Calculated properties

Formula, Space group, Case, Functional, Average volume per atom [Å³ per atom]
Zr3Ni4Ge4, Immm, +2.4% biaxial strain in the (001) plane, SevenNet-l3i5 (machine-learned potential), 16
HfAlGa2, P4/mmm, -, MACE-MPA-0 (machine-learned potential), 17
orthorhombic intermetallic TaNbRu2Cu4, "Pmm2, No. 25", uniaxial strain ε = -1% along [001], DFT-r2SCAN, 14
rhombohedral CAl4Cl6O, "R3m, No. 160", at 2 GPa, rVV10, 24